Calculated properties

Ag4Al in I4/m was studied in PET-OMAD-S (machine-learned potential), where its K0 equals 111 GPa.
Within PBEsol+DMFT, Gd3TiO in P-4m2 is found to have a maximum long-time d-shell magnetic moment in the paramagnetic phase of 0.601 μB, a maximum instantaneous local moment of a d shell of 1.752 μB and a m*/m_band of 1.304.
TaAs in P-62m was studied in RPA@r2SCAN, where its E_f equals 0.03 eV atom⁻¹.
Zr2FeIn in P4/mmm was studied in AM05 (remark: doubtful: it relaxed to a cell whose proportions differ from the given one's by over 8%), where its electronic density of states near the Fermi level (within about 0.2 eV) equals 1.019 states/eV per atom, its Fermi-surface average of vF equals 2.397 10⁵ m/s and its maximum local spin moment equals 0.000 μB.